{"compound": "bilayer of WSiGeN4 (N-Si-N-W-N-Ge-N from the bottom) on WSi2N4 midway between AbBcBbA BaAcAaB and AbBcBbA CbBaBbC stacking", "system": "stacking listed bottom to top, anions in uppercase, layers strained to a common in-plane lattice constant", "method": "rev-vdW-DF2", "remark": "not checked against measurements", "energy relative to AbBcBbA BaAcAaB stacking [meV per unit cell]": 35.67, "interlayer spacing between the facing atomic planes [Å]": 3.094, "electrostatic potential step (vacuum above minus below) [mV]": -544.9}
{"compound": "a bilayer of WSiGeN4 (N-Si-N-W-N-Ge-N from the bottom) midway between AbBcBbA BaAcAaB and AbBcBbA CbBaBbC stacking", "system": "sites lettered from the bottom, anions in capitals", "method": "HSE06-D3(BJ) on r²SCAN+rVV10 geometries", "remark": "not checked against measurements; sensitive to the layer spacing, which this method didn't relax", "energy relative to AbBcBbA BaAcAaB stacking [meV per unit cell]": 52.50}
{"compound": "bilayer of WSiGeN4 (N-Si-N-W-N-Ge-N from the bottom) on MoSi2N4 in AbBcBbA AcCbCcA stacking", "system": "stacking listed bottom to top, anions in uppercase, layers strained to a common in-plane lattice constant", "method": "rev-vdW-DF2", "remark": "not checked against measurements", "energy relative to AbBcBbA BaAcAaB stacking [meV per unit cell]": 79.04, "interlayer spacing between the facing atomic planes [Å]": 3.478, "electrostatic potential step (vacuum above minus below) [mV]": -547.7}